optB88-vdW//rev-vdW-DF2 run on chlorine loss from adsorbed SiClF3 (SiClF3* → SiF3* + Cl*) on the Mo/Si-terminated (110) slab of tetragonal MoSi2 (remark: not checked against measurements) finished: reaction energy (each species adsorbed separately) = -1.25 eV